Within r²SCAN+rVV10, butanoic acid adsorbed on amorphous SiO2 with 4.1 OH per nm² (1.45 nm² cell) (remark: one patch of a glass that a learned potential made; the slab has a lower form) is found to have an adsorption-induced change in cell dipole moment, positive with the positive end outward of -0.16 e Å, a zero-point vibrational energy correction to E_ads of 0.07 eV and a ΔS_ads (harmonic, 250 °C, 1 bar) of -199 J/(mol K).
Within r²SCAN+rVV10, PH3 adsorbed on bare Si0.5Ge0.5(100), with buckled dimers (p(2×2)) (1.22 nm² cell) (remark: one random arrangement of the alloy) is found to have an adsorption-induced change in cell dipole moment, positive with the positive end outward of 0.47 e Å, a zero-point vibrational energy correction to E_ads of 0.09 eV and a ΔS_ads (harmonic, 250 °C, 1 bar) of -140 J/(mol K).
Within r²SCAN+rVV10, (ethylcyclopentadienyl)(pyrrolyl)ruthenium adsorbed on bare Ru(0001) (1.01 nm² cell) (remark: crowded by its periodic images; the adsorbed molecule has a nearly broken bond) is found to have an adsorption-induced change in cell dipole moment, positive with the positive end outward of 0.89 e Å, a ΔWF upon adsorption of -1.63 eV, a zero-point vibrational energy correction to E_ads of -0.09 eV and a ΔS_ads (harmonic, 250 °C, 1 bar) of -205 J/(mol K).
WF6 adsorbed on OH-terminated amorphous Al2O3 (7.2 OH nm⁻²) (1.11 nm² surface unit cell) was studied in r²SCAN+rVV10 (remark: includes a surface proton's move; one patch of a glass that a learned potential made; the slab has a lower form), where its adsorption-induced change in cell dipole moment, positive with the positive end outward equals -0.67 e Å, its zero-point vibrational energy correction to E_ads equals 0.11 eV and its ΔS_ads (harmonic, 250 °C, 1 bar) equals -204 J/(mol K).
Within r²SCAN+rVV10, aniline adsorbed on TiN(111) with NH adsorbed at full coverage in the would-be N positions of the next layer (0.93 nm² surface unit cell) is found to have an adsorption-induced change in cell dipole moment, positive with the positive end outward of -0.21 e Å, a ΔWF upon adsorption of 0.40 eV, a zero-point vibrational energy correction to E_ads of 0.02 eV and a ΔS_ads (harmonic, 250 °C, 1 bar) of -158 J/(mol K).
Within r²SCAN+rVV10, CF3C2H4SH adsorbed on bare Mo(110) (1.12 nm² cell) is found to have an adsorption-induced change in cell dipole moment, positive with the positive end outward of 0.26 e Å, a ΔWF upon adsorption of -0.44 eV, a zero-point vibrational energy correction to E_ads of 0.03 eV and a ΔS_ads (harmonic, 250 °C, 1 bar) of -200 J/(mol K).
TiCl4 adsorbed on disordered RuO2 layer on Ru(0001), with 3.8 OH per nm² (a model of ruthenium's native oxide) (1.57 nm² cell) was studied in r²SCAN+rVV10 (remark: one patch of a glass that a learned potential made; the reference surface relaxed to a lower form), where its adsorption-induced change in cell dipole moment, positive with the positive end outward equals -0.62 e Å, its ΔWF upon adsorption equals 0.71 eV, its zero-point vibrational energy correction to E_ads equals 0.01 eV and its ΔS_ads (harmonic, 250 °C, 1 bar) equals -176 J/(mol K).
Butyl(dimethylamino)dimethylsilane adsorbed on OH-terminated amorphous HfO2 (6.7 OH nm⁻²) (1.19 nm² surface unit cell) was studied in r²SCAN+rVV10 (remark: crowded by its periodic images; one patch of a glass that a learned potential made), where its adsorption-induced change in cell dipole moment, positive with the positive end outward equals 0.20 e Å, its zero-point vibrational energy correction to E_ads equals 0.10 eV and its ΔS_ads (harmonic, 250 °C, 1 bar) equals -236 J/(mol K).